* initially bare Cu(111), then modified (added Cl: 9.1 per nm²), recoil ejection of Cl from the surface, kick along the outward normal to the Cl atom, which has 3 Cl-Cu bonds to the surface and is outermost, 0.66 nm² cell at 0 K: r²SCAN molecular dynamics (remark: this method missed its lab check on differences between elements' cohesive energies; may be off, as the trajectory didn't conserve energy well) recoil ejection threshold 2.88 eV, ratio of threshold recoil energy to frozen-atom removal energy 1.08
* a-In-Ga-O (cation ratio In:Ga = 2:1), In atom (bonded to 5 O and 1 H; to 6 O without the defect; 2.00 Å from the defect) at interstitial H (charge -1; as H on metal; nearest metals In at 2.0 Å, In at 2.0 Å, Ga at 3.0 Å, Ga at 3.2 Å and In at 3.5 Å): r2SCAN meta-GGA (remark: such values missed their lab check, which had only other elements; a learned potential made the glass; usually not the lowest form at this charge; includes a lasting rearrangement of the glass) ¹¹⁵In C_Q 204 MHz, EFG tensor asymmetry 0.74
* ZrSiO4 (I41/amd), N on O's site next to P on Si's site, charge -1, spin 1/2, about C1 symmetry, nucleus: O with 1 Si at 1.61 Å and 2 Zr at 2.19 to 2.21 Å, 2.21 Å from the atom with the most spin: r²SCAN on HSE06 geometries (remark: this charge is never the stable one; in a test radical the isotropic part was over 25% off the all-electron value) isotropic ¹⁷O hyperfine constant A_iso 2.24 MHz, anisotropic part b of the ¹⁷O hyperfine interaction (A∥ = a_iso + 2b) -0.86 MHz
* Ti(CH3)Cp2 adsorbed on Si-terminated TiSi(210) (axes b < c < a): rev-vdW-DF2 (remark: this method missed its lab check) formation energy with Ti(s), CH₄(g) and H₂(g) as reference states 9.43 eV
* Si₀.₅Ge₀.₅(100) with OH bound to the Si and H bound to the Ge of every dimer, alternately on either side of the row, recoil ejection of Si(OH) from the surface, kick along the outward normal to the group Si(OH) as a whole, which has 2 Si-Ge and 1 Si-Si bonds to the surface and whose Si lies 2.13 Å below the highest atom, 1.22 nm² cell at 0 K: r2SCAN meta-GGA (remark: not checked against measurements) unrelaxed removal energy of neutral Si(OH) (all atoms fixed) 5.94 eV
* monoclinic HfO2 (P21/c), Nb on Hf's site next to S on O's site, charge -1, spin 1, on the O site with 3 Hf at a mean 2.08 Å, about C1 symmetry, nucleus: Hf with 6 O at 2.03 to 2.26 Å and 1 S at 2.53 Å, 3.48 Å from the atom with the most spin: r²SCAN on HSE06 geometries (remark: hardly checked against measurements for such a metal; the isotropic part lacks core polarization) ¹⁷⁷Hf Fermi contact hyperfine interaction 14.1 MHz, ¹⁷⁷Hf anisotropic hyperfine parameter b (A∥ = a + 2b) 0.41 MHz
* amorphous Ga-Zn oxide (Ga:Zn = 2:1), Ga atom (neighbours O at 1.83, 1.83 and 1.86 Å; H at 1.63 Å; nearest metal Zn at 3.07 Å; 1.63 Å from the defect) at interstitial H (charge -1; as H on metal; nearest metals Ga at 1.6 Å, Zn at 1.8 Å, Ga at 3.0 Å, Ga at 3.1 Å and Ga at 3.2 Å): HSE06 ΔSCF on r²SCAN geometries (remark: not checked against measurements; a learned potential made the glass; usually not the lowest form at this charge; includes a lasting rearrangement of the glass; without the cell's charged background, about 0.2 eV higher per unit of positive charge) ΔE_B(Ga 2p) with respect to the pristine-film Ga average 0.05 eV
* an extra O atom in amorphous Zr41Si11N48, mean over cells, without zero-point energy: r2SCAN meta-GGA (remark: not checked against measurements; a most stable site has a host atom moved to another place, and a lower one may have been missed; the glass itself settled at a site, which makes this unsure; a site's energy may be too low, if the glass itself settled; a learned potential made the glass) solution energy E_sol at the lowest-energy site (per atom, referenced to triplet O₂ gas) -5.24 eV
* amorphous SiO₂ with a surface OH density of 4.1 nm⁻², band of the rock of CH3 bonded to N (mixed with the rock of CH3 bonded to C; the lower in wavenumber of 2 such; 3 modes per cell) at the reacting site before the step O-H* + (O)2Hf(NEtMe)2* → (O)3Hf(NEtMe)* + HNEtMe (earlier: Hf(NEtMe)4 binds at O-H and loses NEtMe as HNEtMe, then the grafted group loses NEtMe as HNEtMe to another O-H), 1.5 nm² cell: r²SCAN+rVV10 (remark: one small patch, and a learned potential made the glass) relative weight of the specified vibration in the band 51 %
* wurtzite AlN (P63mc), Al on N's site, net spin 1 μB at charge -1 and 0 μB at charge -2: r2SCAN meta-GGA (remark: such values missed their lab check) reorganization energy in charge state -1, from the optimized geometry of charge state -2 0.66 eV, Huang–Rhys factor for lattice relaxation after the charge-state change -2 → -1, evaluated in charge state -1 12, 1D effective phonon energy ħΩ, charge -1, -1/-2 CCD 43 meV, reorganization energy in charge state -2, from the optimized geometry of charge state -1 0.65 eV, Huang–Rhys factor for lattice relaxation after the charge-state change -1 → -2, evaluated in charge state -2 12, 1D effective phonon energy ħΩ, charge -2, -1/-2 CCD 43 meV
* gas-phase protolysis Pt(MeCp)(CH3)3 + CH3C(O)OH → Pt(CH3C(O)O)(CH3)3 + MeCpH, MeCpH: 1-methylcyclopentadiene: r²SCAN-D4//ωB97X-D3(BJ) (remark: the same calculation in ωB97M-V missed its lab check on activation energies; the saddle lies below the separated products; part of the path wasn't followed, so the barrier may be higher) H(TS) − H(separated reactants) at 298 K on the singlet (S = 0) surface 34.1 kJ mol⁻¹
* zinc monoxide (ZnO) (P6₃mc), wurtzite structure, in uniaxial strain normal to (0001), lateral lattice held: HSE06 on r²SCAN geometries (remark: not checked against measurements) ideal strength under uniaxial strain (estimated at the r2SCAN peak strain) 22.3 GPa